Computed values

formula, symmetry, system, functional, remark, result
Mg3CdTe4, P-43m, Li on Mg's site, r2SCAN+rVV10 with HSE06 band edges, -, number of singly occupied orbitals in the +1 charge state 0.00; number of singly occupied orbitals in the 0 charge state 1; number of singly occupied orbitals in the -1 charge state 0.00
beta-AgVO3, Cm, "F substituting for O (F_O), site 2a at 0.29 0 0.62", r2SCAN with HSE06 band edges, further charges may be stable, number of singly occupied orbitals in the +1 charge state 0.00; number of singly occupied orbitals in the 0 charge state 1
Ba3CdTa2O9, P-3m1, "Cd antisite on the Ba site (CdBa), site 1a at 0 0 0", r2SCAN with HSE06 band edges, -, number of singly occupied orbitals in the +2 charge state 0.00; number of singly occupied orbitals in the 0 charge state 0.00; number of singly occupied orbitals in the -1 charge state 1; number of singly occupied orbitals in the -2 charge state 0.00
monoclinic HfO2, -, Hf self-interstitial (Hf_i), r2SCAN with HSE06 band edges, further charges may be stable, number of singly occupied orbitals in the +4 charge state 0.00; number of singly occupied orbitals in the +3 charge state 1; number of singly occupied orbitals in the +2 charge state 0.00; number of singly occupied orbitals in the +1 charge state 1; number of singly occupied orbitals in the 0 charge state 0.00